According to PBEsol, Li2SbNbO6 in R-3 has a lattice constant a of 5.151 Å, a lattice constant c of 13.75 Å, a density of 5.115 g/cm³ and a mean distance to the nearest neighbour of 1.969 Å.
According to PBE, Ba₃ZrTi₂O₉ in Cmmm (-0.8% uniaxial strain along [100]) has a lattice constant a of 5.742 Å, a lattice constant b of 17.39 Å, a lattice constant c of 4.132 Å, a density of 5.981 g/cm³, a mean distance to the nearest neighbour of 2.175 Å and a shortest distance from O to its first shell of neighbours of 1.974 Å.
According to r2SCAN, InAl₂N₃ in Cmc2₁ has a lattice constant a of 3.229 Å, a lattice constant b of 17.18 Å, a lattice constant c of 5.152 Å, a density of 4.900 g/cm³, a mean distance to the nearest neighbour of 1.928 Å and a shortest distance from In to its first shell of neighbours of 2.118 Å.
According to PBEsol, KCoO2 in Cmme (-2% biaxial strain in the (110) plane) has a lattice constant a of 5.198 Å, a lattice constant b of 5.358 Å, a lattice constant c of 7.730 Å, a density of 4.012 g/cm³, a mean distance to the nearest neighbour of 2.016 Å and a shortest distance from Co to its first shell of neighbours of 1.732 Å. Measurements on unstrained KCoO2 (tetragonal, P4/nmm) find a density of 3.65 g/cm³ (powder, directly measured, not X-ray density).
At the r2SCAN level, In₂GaAl₂P₅ in R3m shows a lattice constant a of 3.988 Å, a lattice constant c of 48.97 Å, a density of 3.753 g/cm³ and a mean distance to the nearest neighbour of 2.398 Å.
At the PBE level, Pb₄Zn₂SeTe₅ in Pm (-0.8% biaxial strain in the (010) plane) shows a lattice constant a of 7.711 Å, a lattice constant b of 4.479 Å, a lattice constant c of 12.24 Å, a density of 6.790 g/cm³, a mean distance to the nearest neighbour of 2.845 Å and a shortest distance from Zn to its first shell of neighbours of 2.588 Å.
According to PBE+D3(BJ), W₄SSe₇ in Cm (+1.5% uniaxial strain along [100]) has a lattice constant a of 26.46 Å, a lattice constant b of 3.262 Å, a lattice constant c of 5.650 Å, a density of 9.220 g/cm³, a mean distance to the nearest neighbour of 2.504 Å and a shortest distance from Se to its first shell of neighbours of 2.532 Å.
According to PBEsol, NaBaZrBiO₆ in F-43m has a lattice constant a of 8.311 Å, a density of 6.439 g/cm³, a mean distance to the nearest neighbour of 2.244 Å, a shortest distance from O to its first shell of neighbours of 2.067 Å and a longest distance from O to its first shell of neighbours of 2.088 Å.